| Formula | Space group | Case | Functional | Result |
|---|---|---|---|---|
| Ni2CuIn4 | No. 166 | on the lattice of Ni2AuIn4 | DFT-PBEsol | bulk modulus 70 GPa |
| TiSn2Pt2Se10 | No. 12 | - | r2SCAN+D3(BJ) | volume 24 Å³ per atom |
| Nb2MnTe4 | C2/m | spins parallel | WC | largest spin moment on one atom 3.690 μB |
| RbBe4As3 | No. 123 | - | DFT-PBEsol | hole mass (harmonic mean over directions) 0.247 m_e; shear modulus (Hill average) 33.54 GPa; Young's modulus (Hill average) 81.75 GPa; elastic constant C11 137.1 GPa; elastic constant C12 6.74 GPa |